* ferroelectric orthorhombic HfO2, Si(Hf) center, charge +1, spin 1/2, about C1 symmetry, nucleus: Hf with 7 O at 2.00 to 2.72 Å, 2.72 Å from the atom with the most spin: r2SCAN on HSE06 geometries (remark: the electron may be partly the host's own; the isotropic part lacks core polarization) isotropic hyperfine coupling constant of ¹⁷⁷Hf -5.20 MHz, axial part (A∥ − A_iso)/2 of the ¹⁷⁷Hf hyperfine tensor 0.19 MHz